Compound & Symmetry & Case & Method & Be-induced change in net cell magnetic moment (one atom added) [μB] \\
\hline
Zr$_3$PbO & Cmcm & Be$_{\mathrm{i}}$ & r2SCAN & 0.00 \\